At the HSE06 on r²SCAN geometries level, an O atom (bonded to 3 In and 1 Zn; to 2 In and 1 Zn without the defect; 3.21 Å from the defect) at interstitial H (charge -1; as a hydroxyl; nearest metals Zn at 2.3 Å, Zn at 2.5 Å, Zn at 2.6 Å, In at 2.7 Å and Ga at 3.3 Å) in amorphous InGaZnO4 (remark: such values missed their lab check; a learned potential made the glass; it may ionize in a larger cell; metals trap two of the electrons, and in HSE06 such forms are almost never as stable as charge +1) shows an electric quadrupole coupling constant C_Q of the O-17 nucleus of 2.88 MHz.